DFT results

Task: estimate the r2SCAN+rVV10 result for a surface Hf atom (bonded to 6 O, and to N of the adsorbate; 1.6 Å below the adsorbate-free surface's top heavy atom) beside intact adsorbed (3-aminopropyl)triethoxysilane on HfO2(-111) (monoclinic, hydroxylated, 2.3 terminal OH nm⁻² + 2.3 bridging OH nm⁻²) (surface concentration Γ = 0.76 nm⁻²) (remark: partly dissociated, with a bond stretched by over 18%; a bond of the surface opens).
Answer: d_min(Hf–O) 2.05 angstrom, longest Hf–O bond 2.22 angstrom and bond length between surface Hf and adsorbate N 2.35 angstrom